DFT results

[r2SCAN+rVV10] B₂MoS₄ (P6₃/mmc, hexagonal): shear modulus = 45 GPa, Young's modulus = 107 GPa
[DFT (r2SCAN)] BiHf₂Ir₂PdSb₂Sc (Imm2, orthorhombic): volume = 21.4 Å³ per atom